Computed values

compound; space group; functional; result
Sc₂Se₅Sr₂; Ima2, orthorhombic; r2SCAN; "theoretical density 4.164 g/cm^3; mean nearest-neighbor separation 2.689 angstrom; cell length a 19.18 angstrom; b-axis lattice constant 7.608 angstrom; c-axis length 7.216 angstrom; Sc-site bond distance averaged over the first neighbor shell 2.642 angstrom"
SrNiPdGe; P-6m2; r2SCAN; "theoretical density 6.575 g/cm^3; mean nearest-neighbor separation 2.628 angstrom; cell length a 4.237 angstrom; c-axis length 10.57 angstrom; average Ge-site bond length (6 nearest neighbors) 2.489 angstrom"
BaGe₂Se₄Sr; P2/m, monoclinic; r2SCAN; "theoretical density 5.065 g/cm^3; mean nearest-neighbor separation 2.967 angstrom; cell length a 7.451 angstrom; b-axis lattice constant 4.295 angstrom; c-axis length 7.452 angstrom; conventional-cell β 109.4 degrees"
TeSe2; P41212; HSE06; "theoretical density 4.994 g/cm^3; mean nearest-neighbor separation 2.552 angstrom; cell length a 6.388 angstrom; c-axis length 9.305 angstrom; average Se-site bond length (2 nearest neighbors) 2.666 angstrom"
O₆PbSr₂Ti; R-3, rhombohedral; PBEsol; "theoretical density 6.640 g/cm^3; mean nearest-neighbor separation 2.083 angstrom; cell length a 5.748 angstrom; c-axis length 13.80 angstrom; average Ti-site bond length (6 nearest neighbors) 1.956 angstrom"
C₂Mg₂NbZr₃; P-6m2, hexagonal; r2SCAN; "theoretical density 4.989 g/cm^3; mean nearest-neighbor separation 2.504 angstrom; cell length a 3.288 angstrom; c-axis length 31.22 angstrom"
Cd₅NiO₆; P31m, trigonal; PBEsol; "theoretical density 6.539 g/cm^3; mean nearest-neighbor separation 2.060 angstrom; cell length a 6.138 angstrom; c-axis length 5.578 angstrom; average Ni-site bond length (4 nearest neighbors) 1.902 angstrom"
Sc3PtCu2; P4/mmm; r2SCAN; "theoretical density 7.344 g/cm^3; mean nearest-neighbor separation 2.810 angstrom; cell length a 3.277 angstrom; c-axis length 9.626 angstrom; average Cu-site bond length (8 nearest neighbors) 2.814 angstrom"